First-principles data

Calculations on the Ti_Rh + O_i defect complex in Rh in No. 225 (108-atom host supercell, defects separated by 1.87 Å, no host atom adjacent to both, 3 rhodium atoms next to the oxygen) with r²SCAN yield a shortest O-Rh interatomic distance of 1.92 Å.